First-principles data

With r2SCAN+U, we obtain for Tl2MnCl6 (space group I-4) a largest local moment of 4.43 μB, a magnetic polarization J of 0.00 T and an energy gain of the FM state over the most stable alternative spin configuration of -28 meV per magnetic atom. Calculations on ScMnCo4 (space group P63mc) with r2SCAN yield a largest local moment of 3.83 μB, a magnetic polarization J of 1.52 T, an absolute spin polarisation at the Fermi level of 67 % and an energy gain of the FM state over the most stable alternative spin configuration of 142 meV per magnetic atom. Calculations on Sc2MnPt (space group Fm-3m) with r2SCAN yield a largest local moment of 4.07 μB, a magnetic polarization J of 0.62 T, an absolute spin polarisation at the Fermi level of 48 % and an energy gain of the FM state over the most stable alternative spin configuration of 6.5 meV per magnetic atom. With r2SCAN+rVV10, we obtain for Fe(OH)Cl2·H2O (space group P21) a largest local moment of 3.82 μB, a magnetic polarization J of 0.00 T and an energy gain of the FM state over the most stable alternative spin configuration of -39 meV per magnetic atom. In experiments on LaCo12B6 (R-3m), the ordered moment is 0.55 μB (for Co, 2 K, 18g site, conical structure, neutron diffraction) and the saturation moment per atom is 0.285 μB (4 K, at 2 T). Calculations on LaCo12B6 (space group R-3m) with r2SCAN yield a largest local moment of 1.34 μB, a magnetic polarization J of 0.59 T and an absolute spin polarisation at the Fermi level of 26 %. With r2SCAN+U, we obtain for RbFePdF6 (space group F-43m) a largest local moment of 4.02 μB, a magnetic polarization J of 0.25 T and an energy gain of the FM state over the most stable alternative spin configuration of 69 meV per magnetic atom. Calculations on Pb2TiTcO6 (space group Imm2) with r2SCAN yield a largest local moment of 1.18 μB, a magnetic polarization J of 0.17 T, an absolute spin polarisation at the Fermi level of 82 % and an energy gain of the FM state over the most stable alternative spin configuration of 39 meV per magnetic atom. Calculations on AgCuNiF6 (space group Pc) with r2SCAN+U yield a largest local moment of 1.64 μB, a magnetic polarization J of 0.00 T, an absolute spin polarisation at the Fermi level of 100 % and an energy gain of the FM state over the most stable alternative spin configuration of -170.4 meV per magnetic atom.